Calculated properties

* Ag₅AcRa₂S₆ (space group C2/m, monoclinic): r2SCAN+rVV10 mean Bader charge (Ag) 0.32 e, mean Bader charge (Ra) 1.52 e, mean Bader charge (Ac) 2.02 e, mean Bader charge (S) -1.11 e
* Cu₂KICl₂ (space group P2₁/m, monoclinic): r2SCAN+rVV10 electron mass (along a) 0.33 m_e, electron mass (along b) 0.44 m_e, electron mass (normal to the ab plane) 0.56 m_e
* Y₂AsP (space group P4/mmm, tetragonal): r²SCAN formation energy -1.83 eV per atom
* In₄Ag₂Ba (space group Cmmm, orthorhombic): r²SCAN reflectance (450 nm) 71 %, reflectance (550 nm) 73 %, reflectance (633 nm) 73 %, reflectance (650 nm) 73 %